DFT results

| Compound | Space group | Case | Method | Remark | Result |
|---|---|---|---|---|---|
| InGaZnO4 (indium gallium zinc oxide) | P2/m | Ag_Ga center, Ga and Zn ordered in rows, charge -1, spin 1/2, about Cs symmetry, nucleus: O with 1 Ga at 1.82 Å, 2 Zn at 1.92 to 2.13 Å and 1 Ag at 2.22 Å, 2.22 Å from the atom with the most spin, mean of 2 alike | DD-PBE0 on HSE06 geometries | - | a_iso(¹⁷O) -27.3 MHz; b(¹⁷O) in A∥ = a + 2b -11.3 MHz; local spin population from Voronoi analysis 0.062 electrons |
| Ti(0001) with 0.8 I per nm² on its terrace | - | etch step *TiI + *I → TiI2(g) (the Ti is an adatom, and takes I from the terrace), 1.19 nm² cell | transition-state theory on rev-vdW-DF2//r²SCAN+rVV10 | not checked against measurements; its electronic state is in doubt; r2SCAN+rVV10's magnetism here may be an artefact; the products lie above the transition state; the saddle may be that of another motion | log10 of the barrier-crossing rate constant in s⁻¹ at 25 °C 11.2; log10 of the barrier-crossing rate constant in s⁻¹ at 250 °C 11.7; log10 of the barrier-crossing rate constant in s⁻¹ at 600 °C 11.9 |
| Ca3Tl5 | Cmcm | lattice parameters b < a < c | r2SCAN | - | a 10.306 Å; lattice parameter b 8.294 Å; c-axis lattice parameter 10.697 Å |
| Al-doped tetragonal (P42/nmc) HfO2 with Al on 6.25% of cation sites and compensating vacancies on 1.56% of O sites | - | lattice-matched to the polar phase's (001) plane under -1% biaxial strain, own minimum-energy orientation, cation disorder from a single Hf30Al2O63 SQS | r²SCAN+rVV10 | the tetragonal cell is distorted, and is tetragonal only on average | average Bader charge of Al 2.58 e; average Bader charge of Hf 2.73 e; average Bader charge of O -1.38 e |
| Al (aluminium) | Fm-3m | defect pair of manganese and off-center fluorine, each replacing one aluminum atom,, separated by 3.32 Å, their lattice sites by 2.82 Å, 1 host atom adjacent to both, 3 Al around F, 108-site supercell | r2SCAN | - | change in relaxation volume upon pair formation 1.3 Å^3; max. displacement of a matrix atom 0.18 Å; net Bader charge of manganese -0.35 e; shortest Mn-Al interatomic distance 2.71 Å; offset Δr(Mn) from the lattice site 0.11 Å; net Bader charge of fluorine -1.05 e |
| zincite (zinc monoxide) | - | Mg_Zn–V_Zn complex, charge -1, spin 1/2, about Cs symmetry, nucleus: Zn with 4 O at 1.96 to 1.98 Å, 3.55 Å from the atom with the most spin | r²SCAN on HSE06 geometries | - | ⁶⁷Zn quadrupolar coupling constant C_Q -1.11 MHz; local spin population from Voronoi analysis 0.001 electrons |
| perovskite-type SrTiO3 in which barium replaces 4 of the strontium atoms in 8 formula units | - | one quasi-random cell, (001) film at +1% biaxial strain, space group Ama2, pseudocubic axes a ≤ b, single domain at 0 K and fixed strain | r²SCAN+rVV10 with PBEsol's Born charges and ε∞ | this method missed its lab check; for one orientation of the dopants; the cell is polar, so this may be a frozen ferroelectric's response; omits the quantum motion that keeps real SrTiO3 non-polar | static relative permittivity ε_r (lowest principal value) 38.4; intermediate principal static dielectric constant 70.3; ε_static (largest eigenvalue) 300 |
| pristine W(110) | - | reaction HfCp(NMe2)3 → C11H22HfN3* + H* (by C-H scission; HfCp(NMe2)3 = (cyclopentadienyl)tris(dimethylamido)hafnium), cell footprint 1.13 nm² | RPBE//r²SCAN+rVV10 | r2SCAN+rVV10 missed its lab check on barriers; crowded by its periodic images; the adsorbed molecule has a nearly broken bond | surface reaction barrier starting from the adsorbed state 0.85 eV |
| gas-phase silylation RhCp(CO)2 + SiH4 → Rh(SiH3)(CO)2 + CpH | - | - | ωB97X-D3(BJ) | - | distance between the newly bonded Rh and Si atoms in the first product 2.29 Å; BO_Mayer(Rh–Si) of the new bond in product 1 1.06; Hirshfeld charge of Rh in the first product 0.07 e; r_H–C (new bond in product 2) 1.11 Å; MBO(H–C) for the new bond in the second product 0.92 |
| two-atom system of uncharged Se and Hf in free space | - | lowest-lying state found, measured from the free-atom dissociation limit | scalar-relativistic ωB97M-V | not checked against measurements; lacks spin-orbit coupling, which matters here | interaction energy ΔE_int at 1.6 Å 10.73 eV; interaction energy ΔE_int at 1.8 Å 0.582 eV; interaction energy ΔE_int at 2 Å -3.703 eV; interaction energy ΔE_int at 2.2 Å -5.048 eV |
| solid Zn(C8H16NS2)2 (C8H16NS2 has SMILES CCCN(C(=S)[S-])C(C)CC) | - | molecular crystal, space group P21/c, 4 formula units per primitive cell, an ordered model of a disordered crystal | r²SCAN+rVV10//rev-vdW-DF2 | the same calculation in rev-vdW-DF2 missed its lab check on differences between like compounds | electronic energy change on sublimation (no vibrational terms) 178.2 kJ/mol; enthalpy change on sublimation at 298 K 174.6 kJ/mol |
| 4-atom tungsten cluster supported on clean CoSi2(111) with Si-Co-Si trilayer termination | - | - | r²SCAN+rVV10 | this method missed its lab check; reactions weren't searched for, so a lower one may exist | energy of the configuration with broken surface bonds relative to the lowest-energy intact one -0.24 eV |
| polar Pca2₁ phase of HfO2 with 6.25 cat.% Al and compensating vacancies on 1.56% of O sites | - | fully relaxed, one Hf30Al2O63 SQS, uniform switching through the tetragonal P4_2/nmc structure | PBEsol | not checked against measurements; the tetragonal structure is distorted | ferroelectric switching energy barrier 56.1 meV per formula unit; relative energy of the reversed state (initial state = 0, dopants not redistributed) 34.3 meV per formula unit; c-axis spontaneous polarization, half the polarization change on switching 45.4 μC/cm2 |
| single Ca adatom on a free-standing pristine 1H-NbS2 monolayer | - | at the energy maximum along the penetration reaction coordinate | rev-vdW-DF2 | - | d_⊥ from the sheet mid-plane 0.31 Å; Q_B(Ca) 1.33 e; μ_Ca (Hirshfeld) 0.00 Bohr magnetons; M_tot 0 Bohr magnetons; nearest-neighbour Ca–S distance 2.58 Å; nearest-neighbour Ca–Nb distance 3.13 Å |
| amorphous sp²-bonded BN | - | reaction B-N + NH3 → B-NH2 + H-N of one molecule with one B-N bond, at one 1.46 Å bond picked as typical, with the attacked B bonded to 3 N, and the leaving N to 3 B at angles of 106° and 128° to the bond, in the product | r²SCAN+rVV10 | the glass is a bond-switching model; other bonds change too | q_Bader(attacked B) 2.26 e; Bader charge on the leaving N atom -1.91 e; QTAIM charge of the molecule's N atom -1.55 e; AIM charge on the hydrogen atom being transferred 0.40 e |
| TiN(001)/a-Al2O3/TiN(001) (+5.2 O/nm²) | - | N atom (bonded to 5 Ti at 2.04 to 2.17 Å; 4.0 Å from the defect's centre; in the electrode's outer plane) at La on Al's site (3.6 Å into the amorphous Al2O3 from the electrode's outer plane) in a stack | r²SCAN ΔSCF | atoms' shifts narrowly missed their lab check; one small model of the interface; the stack has a lower, rebuilt form; includes a wider rearrangement of the stack; atoms move off their sites | N 1s binding energy shift with respect to the same atom without the defect -0.12 eV |
| interstitial C at the coincidence interface of Al-terminated θ-CuAl2(001) with two sheets of graphene | - | 1 solute atom/1.08 nm², supercell matching 3:20 surface cells, rotation θ = 15°, ε(graphene) = 3.5%, -0.4% | r²SCAN+rVV10 | not checked against measurements; an idealized interface, with no sites tried inside the graphene | segregation energy for the energetically preferred site, interstitial solute in bulk CuAl2 as reference (negative = stable segregation) 0.07 eV |
| SiCl2N(C(CH3)(NCH3))(CH3)* → Me-amd* + SiCl2* on Ni-terminated δ-Ni2Si(100) (b < a < c) | - | Me-amd: N,N'-dimethylacetamidinate | optB88-vdW//rev-vdW-DF2 | not checked against measurements | surface reaction energy ΔE, each adsorbate in its own cell 0.26 eV |
| one Ti atom on defect-free freestanding single-layer InSe | - | - | r²SCAN+rVV10 | not checked against measurements; a trap on the path costs more to leave; the highest hop lies on one face, not in the crossing; assumes that the spin changes freely | energy barrier for passing through the monolayer from the landing site 0.06 eV |
| Cu2O(100) with 5.6 bridging OH per nm² (a model of copper's native oxide) | - | tetrakis(dimethylamido)hafnium adsorbed on a full inhibitor layer of butylphosphonic acid (bound by BuPO3H2 + OH* → PC4H10O3* + H2O; 5.6 per nm²), less one molecule per cell,, 1.43 nm² cell, gas at 10 Pa | transition-state theory on HSE06-D3(BJ)//r²SCAN+rVV10 | not checked against measurements; the reference layer relaxed to a lower form; with estimated vibrations | log10 of the equilibrium site occupancy (fraction of sites) by the intact molecule at 250 °C, neglecting reactions -9.1 |
| clean (001) face of TiSi2 in the C54 structure | - | Si atom (bonded to N and 3 C) of intact adsorbed SiMe3(NMe2), adsorbate coverage of 0.64 per nm² | RPBE ΔSCF on r²SCAN+rVV10 geometries | not checked against measurements; the thin slab distorts; the surface is metastable, as it has a lower form; a bond of the surface opens; the hole is probably overscreened in this small cell | core-level Si 2p3/2 binding-energy shift (relative to Si bonded to N and 3 C in gaseous SiMe3(NMe2), after adding the adsorbate-free surface's work function) -0.46 eV |
| the gas-phase dissociative ionization e⁻ + SnO → Sn + O⁺ + 2 e⁻ | - | - | B2GP-PLYP-D3(BJ)//ωB97X-D3(BJ) | not checked against measurements; an atom's spin-orbit lowering may be too small | thermodynamic threshold (T = 0 K) 19.16 eV |
| Ru substituting for Cu at the Σ5 (310)[001] symmetric tilt grain boundary in θ-CuAl2 | - | substituting for Cu on the boundary plane, one solute atom per 0.91 nm² | r2SCAN | not checked against measurements | solute binding energy relative to a substitutional site in bulk CuAl2, negative if bound -0.01 eV |
| cubic gallium(III) antimonide | - | Mg_i center | DD-RSH-CAM | an unsure finite-size correction; a lower state may be missing; spin-orbit coupling matters here, and is left out; a less sure level; may be too deep; this method missed its lab check | (+/2+) defect level above the top of the valence band 0.70 eV; (+/2+) defect level below the bottom of the conduction band 0.32 eV; (0/+) defect level above the top of the valence band 1.00 eV; donor ionization energy (0/+) 0.01 eV |